First-principles data

compound & case & method & remark & shift of the vacuum level from the unmodified surface, relative to the potential deep in the slab [eV] \\
\hline
H-covered Ge(100) at 9.4 H atoms/nm², starting from the clean p(2×2) buckled-dimer surface & 1.28 nm² cell & r2SCAN+rVV10 & a rebuilt layer, which a real surface needn't reach; this method missed its lab check on level shifts & -0.20 \\